HgMgI₄ [#115]; RPBE+D3; average volume per atom 42.2 Å³/atom
elpasolite YNaCs₂F₆; PET-OMat-S (machine-learned potential); average volume per atom 19.4 Å³/atom